Calculated properties

Q: What does r2SCAN+rVV10 give for Cs2UHfS6 in R-3m?
A: The Vzz at the Hf nucleus is -3.71 ×10²¹ V/m², the Hf quadrupolar asymmetry parameter ηQ is 0.00, the magnitude of CQ(Hf) is 302 MHz and the highest pure quadrupole resonance frequency of hafnium is 64.7 MHz.

Task: estimate the r2SCAN+rVV10 result for Rb2S2SeSn2 in #12.
Answer: Vzz at the Se nucleus 37.4 ×10²¹ V/m², Se quadrupolar asymmetry parameter ηQ 0.26, Vzz at the S nucleus -7.09 ×10²¹ V/m², S quadrupolar asymmetry parameter ηQ 0.91, magnitude of CQ(S) 11.9 MHz and highest pure quadrupole resonance frequency of sulfur 6.72 MHz

Q: What does r2SCAN+rVV10 give for InS4Zr2 in #10?
A: The Vzz at the In nucleus is 3.47 ×10²¹ V/m², the In quadrupolar asymmetry parameter ηQ is 0.78, the magnitude of CQ(In) is 64.8 MHz and the highest pure quadrupole resonance frequency of indium is 10.2 MHz.

Q: What does r2SCAN+rVV10 give for TlCa3I8 in R-3m?
A: The Vzz at the Tl nucleus is 1.20 ×10²¹ V/m², the Tl quadrupolar asymmetry parameter ηQ is 0.10, the Vzz at the Ca nucleus is -0.20 ×10²¹ V/m², the Ca quadrupolar asymmetry parameter ηQ is 0.44, the magnitude of CQ(Ca) is 0.196 MHz and the highest pure quadrupole resonance frequency of calcium is 0.041 MHz.

Q: What does r2SCAN+rVV10 give for CdLiSe3Tl in #8?
A: The Vzz at the Cd nucleus is -2.69 ×10²¹ V/m² and the Cd quadrupolar asymmetry parameter ηQ is 0.75.

Task: estimate the r2SCAN+U result for CrO10Si4 in #2.
Answer: Vzz at the Cr nucleus -7.07 ×10²¹ V/m², Cr quadrupolar asymmetry parameter ηQ 0.14, magnitude of CQ(Cr) 25.7 MHz and highest pure quadrupole resonance frequency of chromium 12.9 MHz

Task: estimate the r2SCAN+rVV10 result for Br2Cl6K3Nb in #12.
Answer: Vzz at the Nb nucleus -2.24 ×10²¹ V/m², Nb quadrupolar asymmetry parameter ηQ 0.60, magnitude of CQ(Nb) 17.3 MHz, highest pure quadrupole resonance frequency of niobium 2.80 MHz, Vzz at the Br nucleus 3.87 ×10²¹ V/m² and Br quadrupolar asymmetry parameter ηQ 0.05

Task: estimate the DFT-r2SCAN result for BaZn2 in #12.
Answer: Vzz at the Ba nucleus -4.15 ×10²¹ V/m², Ba quadrupolar asymmetry parameter ηQ 0.26, magnitude of CQ(Ba) 23.7 MHz and highest pure quadrupole resonance frequency of barium 12.0 MHz

Q: What does DFT-r2SCAN give for Li3Pu2S6Ti in #12?
A: The Vzz at the Ti nucleus is 4.76 ×10²¹ V/m², the Ti quadrupolar asymmetry parameter ηQ is 0.31, the magnitude of CQ(Ti) is 28.4 MHz and the highest pure quadrupole resonance frequency of titanium is 6.03 MHz.

Task: estimate the r2SCAN+rVV10 result for Ca6P2N in P21/c.
Answer: Vzz at the P nucleus -2.56 ×10²¹ V/m², P quadrupolar asymmetry parameter ηQ 0.76, Vzz at the N nucleus -1.53 ×10²¹ V/m², N quadrupolar asymmetry parameter ηQ 0.67, magnitude of CQ(N) 0.757 MHz and highest pure quadrupole resonance frequency of nitrogen 0.695 MHz

Q: What does r2SCAN+rVV10 give for Y5Sb4S in I4/m?
A: The Vzz at the Sb nucleus is -0.71 ×10²¹ V/m², the Sb quadrupolar asymmetry parameter ηQ is 0.09, the magnitude of CQ(Sb) is 9.27 MHz, the highest pure quadrupole resonance frequency of antimony is 2.78 MHz, the Vzz at the S nucleus is 0.84 ×10²¹ V/m² and the S quadrupolar asymmetry parameter ηQ is 0.00.

Q: What does DFT-r2SCAN give for Mg4Pt2Y in #136?
A: The Vzz at the Y nucleus is -6.33 ×10²¹ V/m², the Y quadrupolar asymmetry parameter ηQ is 0.36, the Vzz at the Mg nucleus is 1.76 ×10²¹ V/m², the Mg quadrupolar asymmetry parameter ηQ is 0.34, the magnitude of CQ(Mg) is 8.48 MHz and the highest pure quadrupole resonance frequency of magnesium is 2.49 MHz.

Task: estimate the DFT-r2SCAN result for Au3Cu2Zn in #65.
Answer: Vzz at the Zn nucleus 0.53 ×10²¹ V/m², Zn quadrupolar asymmetry parameter ηQ 0.92, magnitude of CQ(Zn) 1.57 MHz and highest pure quadrupole resonance frequency of zinc 0.419 MHz

Task: estimate the DFT-r2SCAN result for CoFe2V2 in #63.
Answer: Vzz at the Co nucleus -1.21 ×10²¹ V/m², Co quadrupolar asymmetry parameter ηQ 0.55, magnitude of CQ(Co) 12.3 MHz and highest pure quadrupole resonance frequency of cobalt 2.55 MHz

Q: What does DFT-r2SCAN give for Fe3GeC in C2/c?
A: The Vzz at the Ge nucleus is -5.07 ×10²¹ V/m², the Ge quadrupolar asymmetry parameter ηQ is 0.64, the magnitude of CQ(Ge) is 24.0 MHz, the highest pure quadrupole resonance frequency of germanium is 3.87 MHz, the Vzz at the C nucleus is -0.30 ×10²¹ V/m² and the C quadrupolar asymmetry parameter ηQ is 0.34.

Task: estimate the DFT-r2SCAN result for Ca2MgSn4Zn3 in #115.
Answer: Vzz at the Ca nucleus 0.91 ×10²¹ V/m², Ca quadrupolar asymmetry parameter ηQ 0.42, magnitude of CQ(Ca) 0.899 MHz, highest pure quadrupole resonance frequency of calcium 0.189 MHz, Vzz at the Mg nucleus -0.82 ×10²¹ V/m² and Mg quadrupolar asymmetry parameter ηQ 0.00